{"compound": "Zr4Cu2In5", "space_group": "P2/m", "system": "(10-3) surface", "method": "r²SCAN", "surface energy [J/m²]": 1.3}